{"formula": "Rb4CaBiI3", "sg": "P4/nmm, no. 129", "xc": "hybrid DFT (HSE06)", "calculated direct band gap [eV]": 1.90, "calculated energy gap including spin-orbit interaction [eV]": 1.45}
{"formula": "NaCaSbO4", "sg": "P21/c, no. 14", "xc": "hybrid DFT (HSE06)", "calculated direct band gap [eV]": 4.68, "calculated energy gap including spin-orbit interaction [eV]": 4.60}